Calculated properties

When TaCuGeSi [#129] is calculated with r²SCAN, the enthalpy of formation is -0.24 eV per atom. When BaCaAg₂AsP [#12] is calculated with GAM (remark: doubtful: the gap is so narrow that the bands may be inverted), the electron effective mass is 0.79 m_0. When IrCo2GeSi2 [P4mm] is calculated with r²SCAN (remark: without LO-TO splitting), the highest phonon wavenumber at q = 0 (without LO–TO splitting) is 394 cm-1. We ran r2SCAN0 on Na₄ZnAs₂ [#166] (-2.4% biaxial (0001) strain at constant perpendicular cell length) and found that its calculated band gap is 2.15 eV. We ran HSE06 on YbWF₆ [#225] and found that its electronic density of states near the Fermi level (within about 0.2 eV) is 1.754 states/eV per atom. We ran r²SCAN on Na₂MnSnI₆ [#146] and found that its enthalpy of formation is -1.11 eV per atom. When TaWV₂S₈ [#25] (under biaxial strain of +2.4% in the (010) plane) is calculated with TM, the magnetic moment per atom is 0.17 μ_B/atom. We ran PET-OMAD-S (machine-learned potential) on MgZr₂Ir₃ [#123] (remark: doubtful: the cell is unstable against strain in DFT) and found that its single-crystal elastic constant C11 is 187.3 GPa, its single-crystal elastic constant C12 is 226.2 GPa, its single-crystal elastic constant C13 is 113.0 GPa, its single-crystal elastic constant C33 is 255.6 GPa and its single-crystal elastic constant C44 is 75.26 GPa. When ScAl2F9 [P-3m1] is calculated with r²SCAN, the static εr is 5.5. We ran r2SCAN+D3(BJ) on TaMoSe₃Te [#156] and found that its a is 3.434 Å, its c lattice constant is 13.19 Å, its mass per unit volume is 7.909 g/cm3 and its mean nearest-neighbor separation is 2.592 Å. We ran GGA-PBEsol on Mg₄NbBiN₆ [#8] (remark: doubtful: two programs disagree under PBEsol) and found that its polarization-averaged long-wavelength refractive index is 2.522. When NbPt₂Al [#123] is calculated with GGA-PBEsol, the resistivity ρ at 300 K is 21.1 μΩ·cm. We ran r²SCAN on Ti2GeSi3 [Cm] and found that its enthalpy of formation is -0.30 eV per atom. We ran TASK on GePbS₄ [#82] and found that its electron effective mass is 1.05 m_0. When Zr₄Ag₃AuZn₄ [#44] is calculated with r²SCAN, the mean separation ⟨d⟩ between gold and its 11 closest neighbors is 2.896 Å. We ran r²SCAN on PdPtBr₆ [#148] (at the lattice parameters of NiPtBr₆) and found that its mean nearest-neighbor separation is 2.523 Å and its average distance from the Pd site to its 6 nearest neighbors is 2.582 Å. We ran GGA-PBEsol on Pd₃Au [#166] and found that its electronic density of states near the Fermi level (within about 0.4 eV) is 1.382 states/eV per atom and its maximum zone-centre vibrational frequency of the computational cell is 209.4 cm-1. When Sn2TiS2Se4 [P-3m1] is calculated with rVV10 (remark: without LO-TO splitting), the highest phonon wavenumber at q = 0 (without LO–TO splitting) is 273 cm-1. We ran LDA on YZn2Ga2 [I4/mmm] (at 4.5 GPa) (remark: without LO-TO splitting) and found that its highest phonon wavenumber at q = 0 (without LO–TO splitting) is 311 cm-1. We ran GGA-PBEsol on vanadium monoboride [#62] and found that its lowest ω_opt(Γ) (< 0 if imaginary) is 274.9 cm-1. We ran r²SCAN on Mg₂LuNbO₆ [#146] (remark: without LO-TO splitting) and found that its highest phonon wavenumber at q = 0 (without LO–TO splitting) is 751 cm-1. We ran optB88-vdW on LaPt4Al3 [R-3m] and found that its enthalpy of formation is -1.12 eV per atom. When beta-TaNO (under biaxial strain of +2% in the (001) plane) is calculated with HSE06, the calculated band gap is 3.02 eV. When unstrained TaNO (P21/c) is measured, the band gap is 2.5 eV. When K₂LiScI₂Br₄ [#87] (under biaxial strain of +0.75% in the (110) plane) is calculated with PET-OMAD-S (machine-learned potential), the E(ε) − E(0) is 0.380 meV per atom and the mean in-plane stress (negative in compression) is 0.259 GPa.